{"compound": "CaNaAuGeS4", "space_group": "C2", "method": "PBEsol", "electron effective mass [electron masses]": 0.59}
{"compound": "RuCo8", "space_group": "I4/mmm", "method": "r2SCAN", "volume [Å³ per atom]": 11.3}